Simulation summary

Compound & System & Theory & Remark & Result \\
\hline
near-interfacial V_O defect with one S atom added, a-Al$_{2}$O$_{3}$ on a-InGaZn$_{4}$O$_{7}$ & distance from interface 1 into the amorphous Al$_{2}$O$_{3}$: 0.1 Å & HSE & one site in one model; the glass itself may hold the carrier; the defect moves or rebonds away from this site; its depth differs with its charge; this method missed its lab check & E$_{t}$ − E$_{v}$ (+4/+2), a-InGaZn$_{4}$O$_{7}$ 0.83 eV \\
N-on-O substitutional defect near the amorphous HfO$_{2}$/amorphous InGaZn$_{4}$O$_{7}$ heterointerface & distance from interface 1 into the amorphous InGaZn$_{4}$O$_{7}$: 2.7 Å & HISS & one site in one model; the glass itself may hold the carrier; the same calculation in HSE06 missed its lab check & E$_{t}$ − E$_{v}$ (0/-1), a-InGaZn$_{4}$O$_{7}$ 2.60 eV \\